Within DFT (PBEsol), tetragonal LiTiZr₂O₆ (#87) (cell parameters taken from LiTiPb₂O₆) is found to have a net spin moment of 0.01 μB/atom.
Within DFT (r2SCAN), cubic Rh₇Co (#225) (remark: not the ground state) is found to have a net spin moment of 0.49 μB/atom.
rhombohedral ZnIrF₆ (#148) was studied in hybrid DFT (HSE06), where its net spin moment equals 0.12 μB/atom.
Within DFT (PBEsol), CsCl-type NiMn (+1% biaxial strain in (001), no Poisson relaxation) is found to have a net spin moment of 2.16 μB/atom.
Within MS-B86bl, TiV2NbO8 (P2/m) is found to have a net spin moment of 0.25 μB/atom.
Within DFT (PBEsol), orthorhombic IrF₄ (#43) ((100)-plane biaxial strain: +0.5%) is found to have a net spin moment of 0.20 μB/atom.
Within HSEsol, 1T-VSe₂ (at 1.5 GPa) is found to have a net spin moment of 0.36 μB/atom.
Within DFT (r2SCAN), CaCoFeGe2 (I-4m2) (on the lattice of CaIrFeGe2) is found to have a net spin moment of 0.78 μB/atom.
Within PBEsol+SOC, monoclinic Fe₃Ni (#10) is found to have a net spin moment of 2.03 μB/atom.
EuFe5 (P6/mmm) was studied in PBEsol+SOC, where its net spin moment equals 2.57 μB/atom.
Within TM, orthorhombic Co₅Pt₆ (#71) is found to have a net spin moment of 1.08 μB/atom.
Within r2SCAN+rVV10, orthorhombic CrTiBr₅ (#71) is found to have a net spin moment of 0.71 μB/atom.
CrN (I4/mmm) (+2% biaxial strain in the (110) plane) was studied in DFT (r2SCAN), where its net spin moment equals 0.00 μB/atom.
tetragonal Co₂Sn₃ (#116) ((001)-plane biaxial strain: -1%) was studied in DFT (PBEsol) (remark: doubtful), where its net spin moment equals 0.17 μB/atom.
Within hybrid DFT (HSE06), monoclinic FeWS₂Se₂ (#12) is found to have a net spin moment of 0.64 μB/atom.
Within LDA+SOC, tetragonal YMn₂B₂ (#139) is found to have a net spin moment of 0.29 μB/atom.
Within hybrid DFT (HSE06), Sc4RhCo2Hg (R-3m) (+1.2% biaxial strain in the (0001) plane) is found to have a net spin moment of 0.34 μB/atom.
Within r2SCAN+rVV10, MnZnF4 (P-1) (remark: not the ground state) is found to have a net spin moment of 0.83 μB/atom.
Within optPBE-vdW, orthorhombic V₂Cr₂Al₅ (#71) is found to have a net spin moment of 0.19 μB/atom.
Within hybrid DFT (HSE06), Y2ScTiO6 (R-3) is found to have a net spin moment of 0.10 μB/atom.
Co3Pd2 (R-3m) (spins alternating (11-20) planes) was studied in DFT (PBEsol), where its net spin moment equals 0.00 μB/atom.
Within HSE03, ζ-Mn₂N (remark: doubtful: it relaxed to a cell whose proportions differ from the given one's by over 8%) is found to have a net spin moment of 3.00 μB/atom.
tetragonal Mn₄Co₂GaSi (#115) was studied in DFT (PBEsol) (remark: doubtful), where its net spin moment equals 0.63 μB/atom.
monoclinic Ni₂VPO₇ (#8) (parallel spin alignment) was studied in DFT (r2SCAN), where its net spin moment equals 0.36 μB/atom.
tetragonal Hf₂Pt₂Co₂ZnGa (#115) was studied in DFT (PBEsol), where its net spin moment equals 0.28 μB/atom.
Within DFT (PBEsol), orthorhombic Fe₂Ni₅Pd₅ (#25) (ordered Pmm2 structure with 38% unlike-atom pairs) is found to have a net spin moment of 0.92 μB/atom.
Within hybrid DFT (HSE06), orthorhombic Rb₂FeSe₂ (#72) is found to have a net spin moment of 0.80 μB/atom.
Within hybrid DFT (HSE06), monoclinic Mo₆MnFeAl₄C₄ (#8) is found to have a net spin moment of 0.19 μB/atom.
tetragonal TiMn₂Fe₅ (#139) was studied in DFT (r2SCAN) (remark: doubtful: it relaxed to a cell whose proportions differ from the given one's by over 8%), where its net spin moment equals 2.37 μB/atom.
tetragonal CoIr₃ (#139) was studied in DFT (r2SCAN), where its net spin moment equals 0.66 μB/atom.
monoclinic NaLiMnS₂ (#8) was studied in B3PW91, where its net spin moment equals 0.00 μB/atom.
Within HSE12s, Pd2CoNi4 (Imm2) is found to have a net spin moment of 0.92 μB/atom.